{"compound": "2×1-reconstructed silicon (100) surface with each dimer capped by one NH₂ and one H, every NH₂ at the same end along the row", "system": "reaction N-H* + GaMe3 → N-GaMe2* + CH4 (first ligand exchange), 1.18 nm² cell", "method": "transition-state theory on HSE06-D3(BJ)//r2SCAN+rVV10 with a ωB97M-V cluster correction", "remark": "r2SCAN+rVV10 missed its lab check on barriers", "log10 of the rate of crossing the barrier in s⁻¹ (from the gas at 1 Torr, per free site, 100 °C)": -5.4, "log10 of the rate of crossing the barrier in s⁻¹ (from the gas at 1 Torr, per free site, 200 °C)": -4.2, "log10 of the rate of crossing the barrier in s⁻¹ (from the gas at 1 Torr, per free site, 300 °C)": -3.5, "log10 of the rate of crossing the barrier in s⁻¹ (from the gas at 1 Torr, per free site, 400 °C)": -2.9, "log10 of the rate constant of crossing the barrier in s⁻¹ (from the adsorbed state, 100 °C)": -3.9, "log10 of the rate constant of crossing the barrier in s⁻¹ (from the adsorbed state, 200 °C)": -0.1}
{"compound": "OH-terminated α-quartz SiO₂(0001) (9.7 geminal silanols/nm²)", "system": "etch step (*O)2Si(OH)2 + HBr(g) → (*O)2SiBr(OH) + H2O(g) (HBr replacing OH), 1.44 nm² cell", "method": "transition-state theory on r2SCAN+rVV10", "remark": "this method missed its lab check on barriers", "log10 of the rate of crossing the barrier in s⁻¹ (from the gas at 1 Torr, per free site, 25 °C)": -12.4, "log10 of the rate of crossing the barrier in s⁻¹ (from the gas at 1 Torr, per free site, 250 °C)": -6.2, "log10 of the rate of crossing the barrier in s⁻¹ (from the gas at 1 Torr, per free site, 600 °C)": -2.8, "log10 of the rate constant of crossing the barrier in s⁻¹ (from the adsorbed state, 25 °C)": -6.8, "log10 of the rate constant of crossing the barrier in s⁻¹ (from the adsorbed state, 250 °C)": 1.0, "log10 of the rate constant of crossing the barrier in s⁻¹ (from the adsorbed state, 600 °C)": 5.2}